Computed values

Task: estimate the r2SCAN result for an O atom (bonded to 1 In, 1 Ga and 1 Zn; 2.59 Å from the defect) at an O vacancy holding one H (charge -1; as H on metal; the missing O was bonded to 1 Ga and 2 Zn; nearest metals Zn at 1.2 Å, Zn at 1.8 Å, Ga at 1.9 Å, Zn at 3.3 Å and Ga at 3.8 Å) in underdense amorphous InGaZnO<sub>4</sub> of density 5.53 g/cm³ (remark: not checked against measurements; a learned potential made the glass; it may ionize in a larger cell; metals trap two of the electrons, and in HSE06 such forms are almost never as stable as charge +1; without the cell's charged background, about 0.2 eV higher per unit of positive charge; with the core hole its sign may differ).
Answer: initial-state contribution to the O 1s binding energy shift from the average over O atoms in the defect-free film -0.17 eV and initial-state contribution to the O 1s binding energy shift, referenced to the same atom with no defect present -0.05 eV

Q: What does HSE06 on r²SCAN geometries give for an In atom (bonded to 5 O and 1 H; to 6 O without the defect; 2.16 Å from the defect) at an O vacancy holding one H (charge +1; as H on metal; the missing O was bonded to 2 In and 2 Ga; nearest metals Ga at 2.0 Å, In at 2.0 Å, In at 2.2 Å, Ga at 2.5 Å and Ga at 3.7 Å) in a-In-Ga-O (cation ratio In:Ga = 2:1) (remark: such values missed their lab check, which had only other elements; a learned potential made the glass)?
A: The C_Q(¹¹⁵In) is -197 MHz.

Q: What does HSE06 give for La on Al's site next to Si on Al's site in alpha-Al2O3 (space group R-3c) (in its lowest form at each charge) (remark: the pair may not be bound; not checked against measurements)?
A: The (2+/+) charge transition level above the VBM is 0.51 eV, the shift per unit pressure of the (+2/+1) defect level measured from the valence band edge, E<sub>T</sub> − E<sub>V</sub> is -8 meV/GPa and the pressure coefficient of E<sub>C</sub> − ε(+2/+1) is 59 meV/GPa.

Q: What does r2SCAN give for a Ga atom (bonded to 4 O; 2.91 Å from the defect) at an O vacancy with one H 3.0 Å away (charge -1; as H on metal; the missing O was bonded to 2 Ga and 2 Zn; the metals nearest to the vacant site are Ga at 1.1 Å, Ga at 1.7 Å, Zn at 2.5 Å, Ga at 3.2 Å and Zn at 3.4 Å) in amorphous Ga-Zn oxide (Ga:Zn = 2:1) (remark: not checked against measurements; a learned potential made the glass; metals trap two of the electrons; includes a lasting rearrangement of the glass; without the cell's charged background, about 0.2 eV higher per unit of positive charge; with the core hole its sign may differ)?
A: The initial-state contribution to the Ga 1s binding energy shift from the average over Ga atoms in the defect-free film is 0.14 eV and the initial-state contribution to the Ga 1s binding energy shift, referenced to the same atom with no defect present is -0.11 eV.

Q: What does r²SCAN+rVV10 give for the reaction O-H* + ZrCl4 → O-ZrCl3* + HCl (first ligand exchange) on OH-terminated anatase TiO<sub>2</sub>(001) with 4.7 terminal OH groups per nm² (surface supercell of 1.28 nm²)?
A: The zero-point energy correction to the activation energy from the adsorbed state is -0.11 eV, the change in the transition-state energy on including ZPE, versus separated reactants is -0.07 eV, the ZPE correction to the adsorption energy of the unreacted adsorbed state is 0.04 eV and the zero-point energy correction to the reaction energy from the separated reactants to the separated products is -0.11 eV.

Task: estimate the rev-vdW-DF2 result for an interstitial O atom beneath the Cu(111) surface (weakest-bound of 5 O_ads per cell (9.9 nm⁻²) taken to its lowest-energy site with depth between 2.15 and 4.3 Å, the rest remaining O_ads) (remark: the layer reconstructs the surface, and other reconstructions may be lower; a whole plane shifted sideways, so it may depend on the slab's size; metastable, as a structure with a displaced host atom lies lower).
Answer: height of O relative to the top atomic plane of the clean surface -2.04 Å, nearest-neighbor O–Cu distance 1.97 Å, shortest distance from this oxygen atom to another oxygen atom of the layer 3.78 Å and O Bader charge -1.01 e

Task: estimate the ωB97M-V/C-PCM//B3LYP-D4 result for the aqueous cleavage of the Si-O bond of SiF3-OAl(OH)3⁻ (a cluster model of a silicate of Al) by water (3 additional explicit water molecules, pure water, associative mechanism) (remark: this method missed its lab check; the change with temperature is unreliable; the metal has fewer neighbors than in many solids, so may react far more easily than its film; the metal may hold too few waters; forms with a further bridge, which can be much lower, were left out).
Answer: base-10 logarithm of the per-bond Eyring rate (s⁻¹) in neat water at 80 °C 4.0 and base-10 logarithm of the per-bond Eyring rate (s⁻¹) in neat water at 160 °C 3.7

Q: What does r²SCAN+rVV10//rev-vdW-DF2 give for the elementary step SiH<sub>3</sub>CH<sub>3</sub>* → CH<sub>3</sub>* + SiH<sub>3</sub>* over the Si termination of NbSi<sub>2</sub>(10-12) in the presence of preadsorbed bromine (6.5 atoms/nm²) (A = 1.53 nm²) (remark: the same calculation in rev-vdW-DF2 missed its lab check on clean surfaces' barriers; the surface itself rearranges; the layer rearranges into a higher form than its reference, and a lower one may exist)?
A: The E<sub>a</sub> of the reverse step, with the products adsorbed apart as the reference is 1.58 eV and the TS energy vs. gas-phase reactant is 1.55 eV.

Task: estimate the LDA result for a bilayer of BiTeI (I-Bi-Te from the bottom) on BiTeI (Te-Bi-I from the bottom) in AbC CbA stacking (stacking written from the bottom layer up, anion sites capitalized) (remark: not checked against measurements).
Answer: ΔE vs. AbC AcB stacking 72.65 meV per unit cell and interlayer spacing d (between the facing atomic planes) 3.849 Å

Q: What does r²SCAN + one-dimensional multiphonon theory with HSE06 coupling give for an Au-on-Ge substitution (Au<sub>Ge</sub>) in tetragonal GeO<sub>2</sub> (spin state with total moment 1 μB for defect charge 0 and 2 μB for defect charge -1) (remark: from an extrapolated curve; other routes probably dominate; such values missed their lab check badly, and real capture can be far faster)?
A: The direct non-radiative multiphonon capture cross-section for holes at 300 K, defect initially in charge state -1 is 1.7e-23 cm².

Q: What does PBEsol give for the band of the up-and-down vibration of H bonded to three Mo (mixed with the in-plane vibration of H bonded to three Mo; one mode per cell) at the reacting site before the step F* + H* → HF (earlier: HF dissociates at a bond to H) on Mo(110) with no preadsorbed species (simulation cell of 1.1 nm²) (remark: not checked against measurements)?
A: The IR intensity per cell from the dynamic dipole normal to the surface is 0.6 km/mol.

Q: What does r2SCAN give for near-interfacial O_i defect in an a-HfO<sub>2</sub>/a-InGa<sub>3</sub>Zn<sub>2</sub>O<sub>8</sub> stack (1.1 Å into the amorphous InGa3Zn2O8 from interface 1, bonded to 1 Hf + 1 O at charge +2, bonded to 1 Ga + 1 Hf + 1 In at charge -2, Fermi level at the VBM of amorphous InGa3Zn2O8, against O2 molecules) (remark: one site in one model; includes a wider rearrangement of the stack; not converged with the cell's size; not checked against measurements)?
A: The E<sub>form</sub>(q = -1) is 2.02 eV and the E<sub>form</sub>(q = -2) is 2.43 eV.

Task: estimate the harmonic transition-state theory on RPBE//rev-vdW-DF2 result for the reaction H2* → 2 H* on Al/Co-terminated CoAl(110) precovered with 14.3 Al per nm² (A = 0.91 nm²) (remark: an adsorbed state may be short-lived).
Answer: log10(k<sub>f</sub>/s⁻¹) at 200 °C 3.4, log10(k<sub>f</sub>/s⁻¹) at 300 °C 4.6 and log10(k<sub>f</sub>/s⁻¹) at 400 °C 5.3

Task: estimate the DD-PBE0 on HSE06 geometries result for N on O's site next to Zn on Ga's site in β-Ga2O3 (space group C2/m) (charge +3, spin 1/2, on the Ga site with 4 O at a mean 1.84 Å and the O site with 3 Ga at a mean 1.91 Å, about Cs symmetry, nucleus: Ga with 4 O at 1.78 to 1.97 Å, 2.64 Å from the atom with the most spin, mean of 2 alike) (remark: the isotropic part lacks core polarization).
Answer: ⁶⁹Ga isotropic hyperfine coupling 78.3 MHz and ⁶⁹Ga anisotropic hyperfine parameter b (A∥ = a + 2b) 5.90 MHz

Task: estimate the PBEsol on HSE06 geometries result for Al on La's site next to Zr on La's site in hexagonal La2O3 (space group P-3m1) (charge 0, spin 1/2, about Cs symmetry, nucleus: Zr with 5 O at 2.05 to 2.34 Å and 1 Al at 3.12 Å, part of the defect and with the most spin) (remark: not checked against measurements; this charge is never the stable one).
Answer: quadrupolar coupling constant of ⁹¹Zr -69.1 MHz

Task: estimate the r2SCAN result for a Ga atom (bonded to 4 O; 2.85 Å from the defect) at interstitial H (charge -1; as a hydroxyl; nearest metals In at 2.6 Å, Ga at 2.6 Å, In at 2.6 Å, In at 2.6 Å and Ga at 2.9 Å) in amorphous indium gallium zinc oxide with an atomic ratio of In:Ga:Zn = 3:2:1 (remark: not checked against measurements; a learned potential made the glass; it may ionize in a larger cell; metals trap two of the electrons, and in HSE06 such forms are almost never as stable as charge +1; without the cell's charged background, about 0.2 eV higher per unit of positive charge; with the core hole its sign may differ).
Answer: initial-state contribution to the Ga 1s binding energy shift from the average over Ga atoms in the defect-free film 0.20 eV and initial-state contribution to the Ga 1s binding energy shift, referenced to the same atom with no defect present 0.06 eV

Q: What does HSE06 on r²SCAN geometries give for Cr substituting for Si at an undissociated 60° dislocation in cubic Si (space group Fd-3m) (Burgers vector 1/2⟨110⟩, line along ⟨110⟩, glide plane (111), core structure: glide set, with a 5/7 ring and its core atoms paired along the line, one defect per 15.4 Å of line) (remark: the same calculation in r2SCAN missed its lab check)?
A: The defect–dislocation interaction energy at defect charge q = 0, with attraction counted as positive is 1.43 eV.

Q: What does optB88-vdW//rev-vdW-DF2 give for AlI3 adsorbed on Al-terminated Al3Ti(110) precovered with 3.6 N(CH3)2 per nm² (1.4 nm² cell) (remark: the same calculation in rev-vdW-DF2 missed its lab check on clean surfaces; the layer rearranges into a higher form than its reference, and a lower one may exist; an adsorbed state may be short-lived; it may split as it lands)?
A: The adsorption energy penalty vs. the clean surface (positive = weaker binding) is 0.84 eV.

Q: What does r²SCAN on HSE06 geometries give for a vanadium-on-Si substitution in β-Si<sub>3</sub>N<sub>4</sub> (charge -1, spin 1, about Cs symmetry, nucleus: V with 4 N at 1.88 to 1.94 Å, part of the defect and with the most spin)?
A: The Voronoi spin population of the atom is 1.778 electrons.

Task: estimate the PBE0-D3(BJ)//ωB97X-D3(BJ) result for the gas-phase abstraction Ir(acac)3 + OH → Ir(CH3C(O)CHC(CH2)O)(acac)2 + H2O (acac: acetylacetonate) (remark: the same calculation in ωB97M-V missed its lab check on transition metals' reaction enthalpies).
Answer: enthalpy of reaction at 298 K -100.6 kJ/mol

Q: What does r²SCAN + T-matrix and Boltzmann transport give for Ca on C's site in C (space group Fd-3m) (neutral, 1e20 defects/cm³) (remark: this method missed its lab check; rough, as its electronic state depends on the k-points; sensitive to a small gap between the defect's levels)?
A: The average rate of phonon scattering by defects at 4 THz is 1.9 ns⁻¹, the average rate of phonon scattering by defects at 6 THz is 240 ns⁻¹, the average rate of phonon scattering by defects at 8 THz is 280 ns⁻¹, the average rate of phonon scattering by defects at 12 THz is 140 ns⁻¹, the average rate of phonon scattering by defects at 16 THz is 160 ns⁻¹ and the average rate of phonon scattering by defects at 24 THz is 150 ns⁻¹.

Q: What does r2SCAN give for the Sn-F pair (Sn<sub>Ga</sub>–F<sub>i</sub>) in GaN (gallium nitride) (lowest-energy configuration for each charge state) (remark: not checked against measurements)?
A: The Ω<sub>rel</sub> for q = +1 with E<sub>F</sub> at the valence-band maximum is 17.6 Å3, the relaxation volume in charge state +1 with the Fermi level at the conduction band minimum is 23.3 Å3, the gradient of formation energy against tensile biaxial strain, (001) plane, charge +1, p-type limit (E<sub>F</sub> at VBM) is -276 meV/%, the dE_f/dε for uniaxial stress ∥ [100] (ε > 0 in tension, q = +1, E<sub>F</sub> = E<sub>VBM</sub>, min. over orientations) is -108 meV/% and the max ∂E<sub>form</sub>/∂ε for [100] uniaxial stress, tension positive, maximum taken over orientations, charge state q = +1, ε<sub>F</sub> = VBM is -85 meV/%.

Q: What does HSE06 on r²SCAN geometries give for a Ga atom (bonded to 4 O; 3.98 Å from the defect) at an O vacancy (charge +2; the missing O was bonded to 1 Ga and 2 Zn; nearest metals Zn at 1.7 Å, Ga at 2.6 Å, Zn at 3.1 Å, Zn at 3.2 Å and Ga at 3.3 Å) in a-Ga-Zn-O (cation ratio Ga:Zn = 1:2) (remark: such values missed their lab check; a learned potential made the glass)?
A: The gallium-71 quadrupolar coupling C_Q is 14.2 MHz.

Task: estimate the r²SCAN+rVV10//rev-vdW-DF2 result for breakdown of CH<sub>3</sub>N(CH)CHCH already adsorbed on Co/Si-terminated CoSi<sub>2</sub>(110) into CH<sub>3</sub>NCH* and C<sub>2</sub>H<sub>2</sub>* (remark: not checked against measurements).
Answer: ΔE<sub>r</sub> (each adsorbed species calculated separately) -0.46 eV

Q: What does RPBE give for pseudomorphic Pt on bare cubic TaN(100) (remark: the same calculation in r2SCAN+rVV10 missed its lab check on wetting; a layer relaxed to another structure in this method; includes a change of the substrate itself; a soft, vacancy-free slab, unlike the real crystal)?
A: The energy per atom to add ML 3, referenced to strain-free bulk metal is 0.20 eV.

Task: estimate the PBE0-D3(BJ)//ωB97X-D3(BJ) result for the gas-phase reaction Hf(N(CH3)2)4 + C6H5OH → Hf(OC6H5)(N(CH3)2)3 + HN(CH3)2 (second reactant: a molecular model of a phenolic hydroxyl; surface modeled: an oxidised carbon mask, or a resist) (remark: not checked against measurements).
Answer: enthalpy of reaction at 298 K -77.1 kJ/mol

Q: What does r2SCAN give for a Ga atom (bonded to 4 O; 2.78 Å from the defect) at an O vacancy holding two H (charge +2; as one H on metal and a hydroxyl; the missing O was bonded to 2 Ga and 1 Zn; nearest metals Ga at 1.6 Å, Zn at 2.7 Å, Ga at 2.8 Å, Ga at 2.8 Å and Ga at 3.1 Å) in amorphous indium gallium zinc oxide with an atomic ratio of In:Ga:Zn = 1:2:1 (remark: such values missed their lab check; a learned potential made the glass)?
A: The gallium-71 quadrupolar coupling C_Q is -10.0 MHz and the asymmetry parameter of the nuclear quadrupole interaction is 0.85.

Q: What does r²SCAN ΔSCF give for an O atom (of a hydroxyl; neighbours In at 2.23 Å (which has 6 O), In at 2.38 Å (5 O), In at 2.59 Å (5 O); H at 0.986 Å; 0.99 Å from the defect) at interstitial H (charge -1; as a hydroxyl; nearest metals In at 2.5 Å, In at 2.6 Å, In at 2.8 Å, In at 2.9 Å and In at 3.0 Å) in In<sub>2</sub>O<sub>3</sub> with an amorphous structure (remark: a learned potential made the glass; it may ionize in a larger cell; metals trap two of the electrons, and in HSE06 such forms are almost never as stable as charge +1; includes a lasting rearrangement of the glass; without the cell's charged background, about 0.2 eV higher per unit of positive charge)?
A: The O 1s chemical shift in binding energy, referenced to the average of all O sites in the defect-free film is 0.77 eV.

Q: What does HSE06 on r²SCAN geometries give for an O atom (bonded to 4 Zn at 1.98 to 2.27 Å) in amorphous Ga-Zn oxide (Ga:Zn = 1:5) (defect-free, quenched sample 5) (remark: such values missed their lab check; a learned potential made the glass)?
A: The oxygen-17 quadrupolar coupling C_Q is 4.00 MHz.

Q: What does LAK on r²SCAN geometries give for InSb (F-43m) with Te replacing 1.56% of the Sb atoms (2.3×10²⁰ cm⁻³) (without spin-orbit coupling, r2SCAN+rVV10 cell size and shape kept as before doping, periodically spaced neutral dopants) (remark: the same calculation in HSE06 missed its lab check)?
A: The Moss–Burstein shift from rigid-band filling of the pure host to the same electron concentration is 0.809 eV, the electron optical mass (pristine host, rigid-band model, same carrier concentration) is 0.165 mₑ and the unscreened plasma frequency ħω_p (rigid-band model of the undoped host, same electron density) is 1.37 eV.

Task: estimate the HSE06 on r²SCAN geometries result for an In atom (bonded to 6 O at 2.08 to 2.41 Å) in amorphous indium gallium zinc oxide with an atomic ratio of In:Ga:Zn = 2:1:3 (defect-free, melt-quenched sample 3) (remark: such values missed their lab check, which had only other elements; a learned potential made the glass).
Answer: C_Q(¹¹⁵In) 207 MHz

Q: What does ωB97M-V//ωB97X-D3(BJ) give for the gas-phase adduct of PtCl2(CO) with Cl2 preceding oxidative addition to form PtCl4(CO) (singlet spin state) (remark: not checked against measurements)?
A: The H(298 K) − ΣH(free reactants, 298 K) is -75.5 kJ/mol.